DFT results

When the (11-20) rhombohedral Mg2Hg2S3Se surface (R3m) (d_slab = 6.3 Å) is calculated with GGA-PBE, the ionization potential (IP) is 5.88 eV. When trigonal Mg4SnSi3N8 (P3m1) is calculated with MACE-MPA-0 (machine-learned potential), the atomic volume is 12.0 Å3/atom. When the (100) surface of CuAlO2 (Pna21) (10.4 Å film) is calculated with GGA-PBEsol, the electron affinity is 4.07 eV. We ran rSCAN on the (001) cubic aluminum nitride surface (Fm-3m) (d_slab = 4.0 Å) and found that its ionization potential (IP) is 5.15 eV. As measured, AlN (P63mc) has an ionisation energy of 9.5 eV (air-exposed epitaxial film, unchanged after sputter and anneal, synchrotron ARUPS). We ran PET-OMat-S (machine-learned potential) on orthorhombic TiTaGe2 (Amm2) (remark: doubtful; without LO-TO splitting) and found that its maximum zone-center phonon frequency (no LO-TO splitting) is 309 1/cm. When monoclinic Pb5HfTi4O15 (Cm) is calculated with r²SCAN, the cell length a is 10.09 Å, the cell length b is 5.569 Å and the unit cell dimension c is 11.90 Å. We ran r²SCAN on the (101) surface of HfO2 (P42/nmc) (11.9 Å film) and found that its calculated direct band gap is 4.928 eV. In experiments on bulk HfO2 (phase not stated), the smallest direct gap is 5.9 eV. When the (001) orthorhombic iron diantimonide surface (Pnnm) (d_slab = 4.7 Å) is calculated with GGA-PBEsol (remark: doubtful), the γ_surf is 1.12 J/m².